Gd₂W₂O₉ (P2₁/c) | DFT (r2SCAN) | rate of change of the band gap with pressure 15.5 meV/GPa | calculated volumetric deformation potential of the energy gap -2.03 eV | calculated logarithmic volume derivative of the minimum direct bandgap -2.08 eV | d(log moment)/d(log volume) 0.01 | hydrostatic bulk modulus 131 GPa